DFT results

Task: estimate the r²SCAN+rVV10 result for the reaction Ti-O + NH3 → Ti-NH2 + H-O of one molecule with one Ti-O bond in TiSi2O6 in the amorphous state (for one 1.82 Å Ti–O bond chosen for its low-energy transition state, attacked Ti coordinated by 4 O, leaving O by 2 Ti, Ti–O–Ti angle 131°) (remark: a learned potential made the glass; other bonds change too; a higher saddle may lie on the way).
Answer: zero-point correction to the transition-state energy (relative to the free gas and the empty glass) -0.04 eV

Task: estimate the r²SCAN+rVV10 result for the reaction Si-Si + HCl → Si-Cl + H-Si of one molecule with one Si-Si bond in hydrogenated a-Si containing 10 atomic percent hydrogen (represented by H12Si108) (at one 2.29 Å bond selected for its low-energy transition state, attacked Si coordinated to 4 Si, leaving Si to 4 Si at 62°, 111° and 138° to that bond) (remark: a learned potential made the glass; some cells of the glass have a lower form; the attacked bond doesn't fully break).
Answer: zero-point correction to the transition-state energy (relative to the free gas and the empty glass) -0.06 eV

Task: estimate the r²SCAN+rVV10 result for the reaction Si-O + HF → Si-F + H-O of one molecule with one Si-O bond in Y2Si2O7 in the amorphous state (for cleavage of an individual 1.57 Å Si–O bond chosen for a low-lying transition state, target Si bearing 4 O, departing O shared by 1 Si and 2 Y at 125° and 140° to that bond) (remark: a learned potential made the glass; other bonds change too; the highest of 2 saddles; the attacked bond doesn't fully break).
Answer: zero-point correction to the transition-state energy (relative to the free gas and the empty glass) 0.05 eV

Q: What does r²SCAN+rVV10 give for the etch step (*Ge)2GeBr2 + Br(g) → (*Ge)GeBr3 + *Ge• (Br• breaking the Ge-Ge back bond; once the site has reacted with 1 Br2) on Ge(100)-(2×1):Br with one Br on each dimer atom (periodic surface cell, 1.28 nm² in area) (remark: includes the strain of a crowded layer; its electronic state is in doubt; one ligand starts as a bridge to another atom; other bonds change too; without the halogen atom's spin-orbit coupling)?
A: The zero-point correction to the transition-state energy (relative to the separated reactants) is 0.00 eV.

Task: estimate the r²SCAN+rVV10 result for the reaction Si-O + NH3 → Si-NH2 + H-O of one molecule with one Si-O bond in CaMgSi2O6 in the amorphous state (for one 1.7 Å Si–O bond chosen for its low-energy transition state, attacked Si coordinated by 5 O, leaving O by 2 Si, Si–O–Si angle 126°) (remark: a learned potential made the glass; other bonds change too; rough, as the saddle's unstable mode wasn't resolved).
Answer: zero-point correction to the transition-state energy (relative to the free gas and the empty glass) 0.13 eV

Q: What does r²SCAN+rVV10 give for the reaction Zn-O + H2 → Zn-H + H-O of one molecule with one Zn-O bond in InGaZnO4 in the amorphous state (a single bond of length 2.05 Å selected for low TS energy, target Zn bound to 4 O, departing O bound to 2 Ga plus 2 Zn at 99°, 113° and 126° from the bond) (remark: a learned potential made the glass; other bonds change too; reducing the cations instead may be far more favourable)?
A: The zero-point correction to the transition-state energy (relative to the free gas and the empty glass) is 0.11 eV and the zero-point correction to the reaction energy (from the free gas and the empty glass) is 0.21 eV.

Q: What does r²SCAN+rVV10 give for the etch step (*N)(*O)2SiF + HF(g) + NH3(g) → (*N)(*O)SiF2 + *OH + NH3(g) (HF breaking the Si-O back bond, with NH3 as the proton's relay) on non-crystalline Si2N2O with functional groups at areal densities of 1.7 nm⁻² (NH2), 3.4 nm⁻² (OH) and 3.4 nm⁻² (NH) (initial Si coordination: F 1.59, O 1.62, O 1.62, N 1.70 Å, 1.62 Å bond broken, cell area 1.18 nm²) (remark: one patch of a glass that a learned potential made; one site of one small amorphous model; the saddle covers only a later part of the step; the surface is metastable, as it has a lower form)?
A: The zero-point correction to the transition-state energy (relative to the separated reactants) is 0.19 eV.

Task: estimate the r²SCAN+rVV10 result for the reaction Si-C + HCl → Si-Cl + H-C of one molecule with one Si-C bond in amorphous SiOC (9 at.% C, no H, modeled as Si42C10O64) (one 1.88-Å bond, selected as giving a low product energy, whose attacked Si carries 3 O and 1 C and whose leaving C carries 4 Si, set at 108°, 110° and 128° to the bond) (remark: the glass is a bond-switching model; other bonds change too; the highest of 2 saddles).
Answer: zero-point correction to the transition-state energy (relative to the free gas and the empty glass) -0.02 eV

Q: What does r²SCAN+rVV10 give for the etch step (*O)2SiF2 + Cl(g) → (*O)SiClF2 + *O• (Cl• breaking the Si-O back bond, from the Si side) on a-SiO2 with 4.1 F/nm² (one Si at the site coordinated before the step to F at 1.56 and 1.58 Å and O at 1.60 and 1.61 Å, 1.45 nm² simulation cell) (remark: one patch of a glass that a learned potential made; one site of one small amorphous model; the surface is metastable, as it has a lower form; without the halogen atom's spin-orbit coupling)?
A: The zero-point correction to the transition-state energy (relative to the separated reactants) is -0.04 eV, the zero-point correction to the adsorption energy before reaction is 0.01 eV and the zero-point correction to the reaction energy (from the separated reactants to the product) is -0.02 eV.

Q: What does r²SCAN+rVV10 give for the reaction Sr-O + NH3 → Sr-NH2 + H-O of one molecule with one Sr-O bond in SrTiO3 in the amorphous state (at one 2.79 Å bond picked as typical, with the attacked Sr bonded to 8 O, and the leaving O to 3 Ti and 2 Sr at angles of 75°, 83°, 88° and 161° to the bond) (remark: a learned potential made the glass; other bonds change too; the attacked bond doesn't fully break)?
A: The zero-point correction to the transition-state energy (relative to the free gas and the empty glass) is -0.04 eV and the zero-point correction to the reaction energy (from the free gas and the empty glass) is 0.11 eV.

Task: estimate the r²SCAN+rVV10 result for the reaction P-O + H2S → P-SH + H-O of one molecule with one P-O bond in BPSG with an atomic ratio B:P:Si = 3:2:14 (modeled as Si28B6P4O75) (one representative bond, r = 1.59 Å, attacked atom P (neighbors O ×4), leaving atom O (neighbors P ×1, Si ×1, bond angle 129°)) (remark: the glass is a bond-switching model; other bonds change too; the highest of 2 saddles; a higher saddle may lie on the way).
Answer: zero-point correction to the transition-state energy (relative to the free gas and the empty glass) 0.11 eV